At the r²SCAN on HSE06 geometries level, a substitutional F impurity at the O site complexed with a substitutional Ga impurity at the Zr site in monoclinic ZrO₂ (charge +1, spin 1/2, on the O site with 3 Zr at a mean 2.09 Å, about C1 symmetry, nucleus: Zr with 7 O at 2.03 to 2.30 Å, 2.3 Å from the atom with the most spin) (remark: a lower, rearranged state exists; the isotropic part lacks core polarization; in a test radical the isotropic part was over 25% off the all-electron value) shows a ⁹¹Zr anisotropic hyperfine coupling constant b (A∥ = a + 2b) of 0.49 MHz.